{"formula": "F6InPd2Tl", "sg": "Fm-3m, No. 225", "xc": "LDA", "calculated band gap Eg [eV]": 0.0}